Relaxed structures from a DFT study of cleavage through a sheet of In on Ru sites in the (0001) plane of Ru (P63/mmc); 3.95 In per nm² or 1 per 4 primitive cells of the plane, neutral cell, cut between atomic planes 2.13 Å apart

They can include metastable forms, forms that only their symmetry keeps from distorting, and reference structures, such as a clean host or a free molecule. Many lattices were held, and may come from another functional. Learned potentials proposed many of the starting structures, and made any amorphous part.

A slab (1 In and 31 Ru atoms), relaxed in r2SCAN with the first 8 atoms held:
32
Lattice="5.4084 0 0 2.7042 4.6838 0 0 0 27.4" pbc="T T F"
Ru 1.352 0.781 12.641
Ru 4.057 0.781 12.641
Ru 2.704 3.123 12.641
Ru 5.409 3.123 12.641
Ru 2.704 1.561 14.771
Ru 5.409 1.561 14.771
Ru 4.057 3.903 14.771
Ru 6.761 3.903 14.771
Ru 2.702 1.563 6.335
Ru 5.411 1.563 6.335
Ru 4.057 3.903 6.34
Ru 6.761 3.901 6.335
Ru 1.352 0.778 8.375
Ru 4.057 0.781 8.388
Ru 2.706 3.124 8.375
Ru 5.407 3.124 8.375
Ru 2.703 1.562 10.513
Ru 5.41 1.562 10.513
Ru 4.057 3.903 10.521
Ru 6.761 3.902 10.513
Ru 1.352 0.778 16.891
Ru 4.057 0.781 16.894
Ru 2.707 3.124 16.891
Ru 5.406 3.124 16.891
Ru 2.731 1.546 19.002
Ru 5.382 1.546 19.002
Ru 4.057 3.903 19.033
Ru 6.761 3.934 19.002
Ru 1.352 0.78 21.065
Ru 2.705 3.123 21.065
Ru 5.408 3.123 21.065
In 4.057 0.781 21.768

A periodic cell of the crystal with a sheet of the guest (InRu31), relaxed in r2SCAN:
{"group": "P-6m2", "cell": {"a": 5.408, "c": 17.152}, "sites": [["In", "1c", "1/3", "2/3", 0], ["Ru", "1d", "1/3", "2/3", 0.5], ["Ru", "2g", 0, 0, 0.124], ["Ru", "2g", 0, 0, 0.3757], ["Ru", "2h", "1/3", "2/3", 0.2512], ["Ru", "3j", 0.3307, 0.1654, 0], ["Ru", "3k", 0.3325, 0.1662, 0.5], ["Ru", "6n", 0.0003, 0.5002, 0.3762], ["Ru", "6n", 0.3296, 0.1648, 0.2528], ["Ru", "6n", 0.5036, 0.0071, 0.1312]]}
